[r²SCAN+rVV10] AlHMe2 adsorbed on Ru(0001), with a full layer of H in fcc hollows, coverage 0.99 per nm², intact (remark: a bond of the surface opens): sum of the net atomic Bader charges over the adsorbate = 0.40 e, work function shift upon adsorption = -0.08 eV
[rev-vdW-DF2] CH3C(CH2)(CH3)N on Mo(111): Bader net charge Q_ads = -1.43 e, ΔΦ upon adsorption (1 adsorbate per 1.2 nm²) = -0.49 eV, wavenumber of the stiffest harmonic adsorbate mode = 3011 cm⁻¹
[r²SCAN+rVV10] SiMe3(NHSiMe3) adsorbed on hydroxylated monoclinic ZrO2(-111), with 4.5 bridging OH per nm², adsorbed without dissociation, 0.75/nm² (remark: a bond of the surface opens): sum of the net atomic Bader charges over the adsorbate = 0.06 e, vacuum level shift upon adsorption = -0.37 eV
[r²SCAN+rVV10] Nb(NMe2)5 adsorbed on bare Cu(111), adsorbed without dissociation, 0.67/nm²: sum of the net atomic Bader charges over the adsorbate = 0.06 e, work function shift upon adsorption = -1.06 eV
[rev-vdW-DF2] SiCl2N(CH3)2 adsorbed on the (131) surface of C54-phase TiSi2 with mixed Si/Ti termination (lattice parameters a < b < c) (remark: some starts fell apart, so it may be short-lived): Bader net charge Q_ads = -0.70 e, ΔΦ upon adsorption (1 adsorbate per 1.11 nm²) = 0.01 eV, wavenumber of the stiffest harmonic adsorbate mode = 3056 cm⁻¹
[r²SCAN+rVV10] SiMe3(OMe) adsorbed on bare W(110), adsorbed without dissociation, 0.88/nm²: sum of the net atomic Bader charges over the adsorbate = -0.08 e, work function shift upon adsorption = -1.36 eV
[rev-vdW-DF2] atomic Co adsorbed on Co(0001): Bader net charge Q_ads = 0.07 e, ΔΦ upon adsorption (1 adsorbate per 0.85 nm²) = -0.45 eV, wavenumber of the stiffest harmonic adsorbate mode = 237 cm⁻¹
[rev-vdW-DF2] HCO adsorbed on IrAl(110) exposing both Al and Ir atoms: Bader net charge Q_ads = -0.60 e, ΔΦ upon adsorption (1 adsorbate per 1.02 nm²) = -0.13 eV, wavenumber of the stiffest harmonic adsorbate mode = 2893 cm⁻¹
[r²SCAN+rVV10] EtOH adsorbed on bare GaN(10-10), adsorbed without dissociation, 1.01/nm² (remark: at best metastable, as a reacted form is lower in r2SCAN+rVV10): sum of the net atomic Bader charges over the adsorbate = -0.03 e, vacuum level shift upon adsorption = -0.54 eV
[r²SCAN+rVV10] RuCpEt(CO)2 adsorbed on TiN(111), with a full layer of O in the places of the next N, adsorbed without dissociation, 1.08/nm² (remark: an idealized termination): sum of the net atomic Bader charges over the adsorbate = 0.06 e, work function shift upon adsorption = -0.18 eV
[rev-vdW-DF2] SiH2N(C(CH3)(NCH3))(CH3) adsorbate on Si-terminated CoSi2(111): Bader net charge Q_ads = -0.14 e, ΔΦ upon adsorption (1 adsorbate per 1.12 nm²) = -1.35 eV, wavenumber of the stiffest harmonic adsorbate mode = 3067 cm⁻¹
[r²SCAN+rVV10] PH3 adsorbed on fluorinated bixbyite Y2O3(111), with 3.1 bridging F per nm², coverage 0.52 per nm², intact: sum of the net atomic Bader charges over the adsorbate = 0.03 e, vacuum level shift upon adsorption = -0.18 eV
[r²SCAN+rVV10] phenol adsorbed on α-quartz SiO2(0001) with 9.7 geminal silanols per nm², adsorbed without dissociation, 0.70/nm²: sum of the net atomic Bader charges over the adsorbate = 0.03 e, vacuum level shift upon adsorption = -0.13 eV
[r²SCAN+rVV10] SiH4-adsorbed hydroxylated m-HfO2 (001) surface, 7.6 bridging OH groups/nm², adsorbed without dissociation, 0.95/nm²: sum of the net atomic Bader charges over the adsorbate = 0.01 e, vacuum level shift upon adsorption = -0.09 eV
[rev-vdW-DF2] Mo(NH)Cl adsorbed on Mo/N-terminated β-Mo2N(001): Bader net charge Q_ads = -0.66 e, ΔΦ upon adsorption (1 adsorbate per 1.08 nm²) = -0.18 eV, wavenumber of the stiffest harmonic adsorbate mode = 3414 cm⁻¹
[rev-vdW-DF2] CH3* on Al/Sc-terminated Al3Sc(111) precovered with 16.4 Al*/nm², slab area 1.16 × 10⁻¹⁴ cm² per cell (remark: the surface itself rearranges): Bader net charge Q_ads = -0.70 e, adsorbate-induced work function change = 0.05 eV, wavenumber of the stiffest harmonic adsorbate mode = 3015 cm⁻¹